First-principles data

The (112) facet of CaPdF4 (I4/mcm) (F-terminated, with 2 F beneath, from the bulk band edges) was studied in r²SCAN, where its valence band maximum below the vacuum level equals 7.20 eV.
The (100) surface of MnSiO3 (P21/c) (ending in half a plane of Mn over 2 O, from the bulk band edges) was studied in r2SCAN+U, where its valence band maximum below the vacuum level equals 3.94 eV.
The (331) surface of CoF2 (Fm-3m) (ending in half a plane of F over half a plane of Co, half a plane of F and F, from the bulk band edges) was studied in r2SCAN+U, where its valence band maximum below the vacuum level equals 7.31 eV.
The (010) facet of PbS (Cmcm) (Pb-terminated, with S beneath, from the bulk band edges) was studied in r2SCAN+rVV10, where its valence band maximum below the vacuum level equals 4.52 eV. In the lab, PbS (Fm-3m) shows an ionisation energy of 5 eV (photoemission threshold).
The (010) facet of La2GaN3 (C2/c) (terminated by 2 La, with 2 N beneath, from the bulk band edges) was studied in HSE06, where its valence band maximum below the vacuum level equals 2.74 eV.
Within HSE06, the (010) surface of P2O5 (Fdd2) (ending in O over P, from the bulk band edges) is found to have a valence band maximum below the vacuum level of 12.76 eV.
Within HSE06, the (21-34) facet of ordered CaSe0.5S0.5 (R-3m) (Ca2SeS-terminated, with Ca2SeS beneath, from the bulk band edges) is found to have a valence band maximum below the vacuum level of 5.24 eV.
The (10-12) facet of InMoO4 (P-3m1) (O-terminated, with O beneath, from the bulk band edges) was studied in r2SCAN+U, where its valence band maximum below the vacuum level equals 7.01 eV.
The (010) surface of Al(OH)2Br·2H2O (C2/c) (ending in 2 H over 2 O, from the bulk band edges) was studied in r2SCAN+rVV10, where its valence band maximum below the vacuum level equals 6.96 eV.
Within r²SCAN, the (100) facet of Ca2NF (Fd-3m) (Ca-terminated, with NF beneath, from the bulk band edges) is found to have a valence band maximum below the vacuum level of 2.99 eV.
The (011) facet of PdU2S4 (Fdd2) (S-terminated, with S and U beneath, from the bulk band edges) was studied in r²SCAN, where its valence band maximum below the vacuum level equals 4.95 eV.
Within r2SCAN+rVV10, the (11-20) facet of Sc7CBr12 (R3) (Br-terminated, with Br and Br beneath, from the bulk band edges) is found to have a valence band maximum below the vacuum level of 4.14 eV.
The (110) facet of ordered Sc0.5Al0.5N (Pmc21) (ScAlN2-terminated, with ScAlN2 beneath, from the bulk band edges) was studied in r²SCAN, where its valence band maximum below the vacuum level equals 4.55 eV.
Within HSE06, the (001) facet of KBaPO4 (Pnma) (Ba-terminated, with 2 O beneath, from the bulk band edges) is found to have a valence band maximum below the vacuum level of 5.47 eV.
The (110) facet of ordered In0.5Ga0.5Sb (I-42d) (Sb-terminated, with InGa beneath, from the bulk band edges) was studied in r2SCAN+rVV10, where its valence band maximum below the vacuum level equals 4.67 eV.
The (31-1) surface of La2Ti3O9 (C2/m) (ending in La2O3 over Ti3O6, from the bulk band edges) was studied in r²SCAN, where its valence band maximum below the vacuum level equals 4.79 eV.
The (001) facet of Ba7Ca2Mn3Cr2O20 (C2/m) (O-terminated, with a half-occupied layer of Ba and Cr beneath, from the bulk band edges) was studied in HSE06, where its valence band maximum below the vacuum level equals 5.00 eV.
Within HSE06, the (10-11) facet of Mg3N2 (R-3c) (Mg-terminated, with N, Mg and N beneath, from the bulk band edges) is found to have a valence band maximum below the vacuum level of 4.34 eV.
Within HSE06, the (10-1) facet of Ba2Cu2HfSe5 (C2/m) (Cu-terminated, with Se beneath, from the bulk band edges) is found to have a valence band maximum below the vacuum level of 5.05 eV.
The (10-14) facet of Na2Ta4O11 (R-3c) (O-terminated, with Na beneath, from the bulk band edges) was studied in HSE06, where its valence band maximum below the vacuum level equals 8.39 eV.
Within r²SCAN, the (101) facet of ordered Ge0.25Si0.75 (P-4m2) (terminated by a half-occupied layer of Si, with GeSi beneath, from the bulk band edges) is found to have a valence band maximum below the vacuum level of 5.24 eV.
The (01-12) facet of alpha-B6O (B-terminated, with 2 B beneath, from the bulk band edges) was studied in r²SCAN, where its valence band maximum below the vacuum level equals 5.88 eV.
The (40-3) facet of beta-Bi2Ti4O11 (O-terminated, with O and O beneath, from the bulk band edges) was studied in HSE06, where its valence band maximum below the vacuum level equals 8.01 eV.
Within r²SCAN, the (010) facet of Ba4In6O13 (Iba2) (InO-terminated, with O beneath, from the bulk band edges) is found to have a valence band maximum below the vacuum level of 5.35 eV.
The (001) surface of Ca2SiF8 (C2/m) (ending in Ca over 3 F, from the bulk band edges) was studied in HSE06, where its valence band maximum below the vacuum level equals 8.65 eV.
The (10-17) facet of BiSiSe3 (R-3) (Se-terminated, with Se (out of SiSe), Si (out of SiSe), BiSe and Se beneath, from the bulk band edges) was studied in HSE06, where its valence band maximum below the vacuum level equals 5.49 eV.
Within HSE06, the (011) facet of LiLa2HO3 (Immm) (LiH-terminated, with O beneath, from the bulk band edges) is found to have a valence band maximum below the vacuum level of 5.75 eV.
Within HSE06, the (10-1) facet of Sr2ZnAsN (P21/m) (As-terminated, with Sr beneath, from the bulk band edges) is found to have a valence band maximum below the vacuum level of 3.62 eV.
Within HSE06, the (100) facet of double perovskite Ba2MgWO6 (Fm-3m) (MgWO4-terminated, with O beneath, from the bulk band edges) is found to have a valence band maximum below the vacuum level of 7.31 eV.
Within r2SCAN+U, the (010) facet of K4Fe2O5 (P21/c) (O-terminated, with O and KFe beneath, from the bulk band edges) is found to have a valence band maximum below the vacuum level of 3.94 eV.
The (001) facet of PdSeO3 (P21/m) (Se-terminated, with 2 O beneath, from the bulk band edges) was studied in r2SCAN+rVV10, where its valence band maximum below the vacuum level equals 5.50 eV.
The (010) facet of YMgInTe3 (Cmcm) (In-terminated, with 2 Te beneath, from the bulk band edges) was studied in r2SCAN+rVV10, where its valence band maximum below the vacuum level equals 4.59 eV.